First-principles data

MoPtCo [P2_1/m] was studied in PBEsol, where its cell volume per atom equals 13 A^3/atom.
Within PBEsol, In4CuO7 [C2/m] (at a pressure of 8 GPa) is found to have a cell volume per atom of 11 A^3/atom.
BaTa4C6 [P4/mmm] was studied in PBEsol, where its cell volume per atom equals 15 A^3/atom.
BeCdZnSe3 [Imm2] was studied in LDA, where its cell volume per atom equals 22 A^3/atom.
ScGaInYN4 [Pm] was studied in PBEsol, where its cell volume per atom equals 15 A^3/atom.
Within PET-OMat-S (machine-learned potential), Ti2Ta2AgCu5 [P4mm] is found to have a cell volume per atom of 15 A^3/atom.
SrCrPO2 [P4/mmm] (at a pressure of 4 GPa) was studied in PBEsol, where its cell volume per atom equals 13 A^3/atom.
Au12InSn2 [I4/m] was studied in PET-OMAD-S (machine-learned potential), where its cell volume per atom equals 18 A^3/atom.